Nb2RhH2 [I4/mmm] by GGA-PBE → net magnetization 0.0 μB/atom